| crystal | symmetry | functional | net magnetization [Bohr magnetons per atom] |
|---|---|---|---|
| Ca₂CdNpO₆ | #146 | r²SCAN | 0.00 |
| LiCaNiF₆ | #163 | r2SCAN+U | 0.00 |